First-principles data

crystal & case & theory & remark & result \\
\hline
heavily doped GaP (F-43m) with 1.56% substitution of P by O ([O] = 3.9×10²⁰ cm⁻³) & periodic dopants in the neutral charge state, lattice vectors of the r2SCAN-relaxed undoped host, spin-orbit effects omitted & LAK on r2SCAN geometries & not checked against measurements & conduction band velocity normalized to the undoped band's at the level one electron per dopant would reach (corrected for the dopant array's band folding) 0.93; spectral weight of the unfolded conduction band at the level corresponding to one electron per dopant 94 %; relative O weight in conduction-band states at the one-electron-per-dopant filling level 0.6 %; host CB weight on the substitution site before doping (at E$_F$ for one electron per dopant) 0.6 % \\
γ-InSe:Cl (R3m) with 3.12% of Se replaced by Cl (5.3 × 10^20 cm^-3) & bulk layered host, neutral dopant superlattice, site next to 3 In on the +z side of its layer, pristine r2SCAN+rVV10 lattice constants, without spin-orbit coupling & LAK on r2SCAN+rVV10 geometries & not checked against measurements & doped-to-undoped band velocity ratio at the Fermi surface, corrected for supercell band folding 0.94; Fermi-surface spectral weight of the unfolded band 95 %; Cl character of the band at the Fermi surface 2.2 %; projected weight of the undoped band on the atom to be replaced, at the Fermi surface 1.2 % \\
F-43m phase of BAs with Se-for-As substitution at 3.12% of the As positions (doping level 1.1×10²¹ cm⁻³) & periodic dopants in the neutral charge state, lattice vectors of the r2SCAN-relaxed undoped host, spin-orbit effects omitted & HSE06 on r2SCAN geometries & not checked against measurements & doped-to-undoped band velocity ratio at the Fermi surface, corrected for supercell band folding 0.96; Fermi-surface spectral weight of the unfolded band 85 %; Se character of the band at the Fermi surface 7.2 %; projected weight of the undoped band on the atom to be replaced, at the Fermi surface 1.7 % \\
3C polytype of SiC (F-43m) in which oxygen substitutes for 1.56% of the silicon atoms (7.6×10²⁰ dopants per cm³) & ordered neutral dopants, lattice constants fixed at pristine r2SCAN values, dopant site symmetry mm2, SOC neglected & TASK on r2SCAN geometries & not checked against measurements & conduction band velocity normalized to the undoped band's at the level one electron per dopant would reach (corrected for the dopant array's band folding) 0.93; spectral weight of the unfolded conduction band at the level corresponding to one electron per dopant 92 %; relative O weight in conduction-band states at the one-electron-per-dopant filling level 1.1 %; host CB weight on the substitution site before doping (at E$_F$ for one electron per dopant) 1.1 % \\
antimony-doped 2H-MoSe$_2$ (P63/mmc) at a doping level of 6.7×10²⁰ atoms/cm³ (2.08% Se-site substitution) & bulk layered structure, periodically repeated neutral impurities, r2SCAN+rVV10 lattice of the pure host, spin-orbit coupling not included & TASK on r2SCAN+rVV10 geometries & not checked against measurements & doped-to-undoped band velocity ratio at the Fermi surface, corrected for supercell band folding 0.89; Fermi-surface spectral weight of the unfolded band 70 %; Sb character of the band at the Fermi surface 6.7 %; projected weight of the undoped band on the atom to be replaced, at the Fermi surface 0.5 % \\
wurtzite CdSe (P63mc) with In on 6.25% of the Cd sites (1.1×10²¹ cm⁻³) & periodic array of neutral dopants, at the undoped r2SCAN+rVV10 lattice, no spin-orbit coupling & LAK on r2SCAN geometries & not checked against measurements; the mass is rough, as the band is strongly mixed & doped-to-undoped band velocity ratio at the Fermi surface, corrected for supercell band folding 0.93 \\
heavily doped BAs (F-43m) with 1.56% substitution of As by Ge ([Ge] = 5.7×10²⁰ cm⁻³) & periodic dopants in the neutral charge state, lattice vectors of the r2SCAN-relaxed undoped host, spin-orbit effects omitted & LAK on r2SCAN geometries & not checked against measurements & doped-to-undoped band velocity ratio at the Fermi surface, corrected for supercell band folding 0.97; Fermi-surface spectral weight of the unfolded band 93 %; Ge character of the band at the Fermi surface 3.6 %; projected weight of the undoped band on the atom to be replaced, at the Fermi surface 0.8 % \\
ZnTe (F-43m) with Sb on 6.25% of the Te sites (1.1×10²¹ cm⁻³) & periodic array of neutral dopants, at the undoped r2SCAN+rVV10 lattice, no spin-orbit coupling & TASK on r2SCAN geometries & not checked against measurements; the mass is rough, as the band is strongly mixed & doped-to-undoped band velocity ratio at the Fermi surface, corrected for supercell band folding 1.02 \\
In2O3 (Ia-3) with Br on 4.17% of the O sites (1.9×10²¹ cm⁻³) & periodic array of neutral dopants, at the undoped r2SCAN lattice, no spin-orbit coupling & LAK on r2SCAN geometries & not checked against measurements & doped-to-undoped band velocity ratio at the Fermi surface, corrected for supercell band folding 0.99; Fermi-surface spectral weight of the unfolded band 93 %; Br character of the band at the Fermi surface 2.1 %; projected weight of the undoped band on the atom to be replaced, at the Fermi surface 1.9 % \\
heavily doped InSb (F-43m) with 1.56% substitution of Sb by Si ([Si] = 2.3×10²⁰ cm⁻³) & periodically arranged neutral impurities, cell dimensions from r2SCAN+rVV10 for the undoped crystal, no spin-orbit interaction & LAK on r2SCAN geometries & not checked against measurements & doped-to-undoped band velocity ratio at the Fermi surface, corrected for supercell band folding 0.99; Fermi-surface spectral weight of the unfolded band 99 %; Si character of the band at the Fermi surface 0.9 %; projected weight of the undoped band on the atom to be replaced, at the Fermi surface 1.2 % \\